Computed values

| Formula | Space group | Method | Formation enthalpy [eV/atom] |
|---|---|---|---|
| cubic BeBaF4 | F-43m | r2SCAN+rVV10 | -3.77 |